Task: estimate the rev-vdW-DF2 result for the band of the umbrella of CH3 bonded to N (mixed with the antisymmetric deformation of CH3 bonded to N; 6 modes per cell) at the reacting site after the step Hf-O-H* + Hf(NMe2)4 → Hf-O-Hf(NMe2)3* + HNMe2 (earlier: HfCl4 binds at O-H and loses Cl as HCl, then H2O replaces the grafted group's Cl with OH, releasing HCl (three times)) on α-cristobalite SiO2(101) with a single-silanol density of 4.9 nm⁻² (supercell cross-section 1.6 nm²) (remark: such values missed their lab check in r2SCAN+rVV10; the product may have lower forms).
Answer: harmonic wavenumber (intensity-weighted mean) 1404 cm-1